LaPt₂GaSi (P4/nmm, #129); r2SCAN meta-GGA; formation energy from the elements -1.15 eV atom⁻¹
LiBH4 (Ama2); r2SCAN meta-GGA; formation energy from the elements -0.35 eV atom⁻¹ [experiment: LiBH4 (Pnma): formation enthalpy = -45.9 kcal/mol (298.15 K)]
NaCaAsO₄ (Pnma, #62); r2SCAN meta-GGA; formation energy from the elements -2.30 eV atom⁻¹
Sb8Se9S3 (P-1); r2SCAN+rVV10; formation energy from the elements -0.29 eV atom⁻¹